DFT results

| Compound | Space group | Functional | Remark | ΔHf [eV per atom] |
|---|---|---|---|---|
| orthorhombic InCuSTe | I212121 | LDA | - | -0.36 |
| tetragonal NiRhAg4 | I422 | HSE06 | - | 0.22 |
| monoclinic ordered Sn0.25Ge0.375Si0.375 | Pm | LDA | - | 0.08 |
| tetragonal BeNa2GeS4 | I-4 | PBEsol | - | -0.91 |
| trigonal SnCdMgS3 | P3m1 | PET-OMat-S (machine-learned potential) | - | -0.75 |
| Co2ZnSn | Fm-3m | HSE06 | doubtful | 0.04 |
| cubic In2Ni6C | Fm-3m | r2SCAN | - | -0.12 |
| tetragonal ordered Cs0.5K0.5CaSb | P4mm | r2SCAN | - | -0.99 |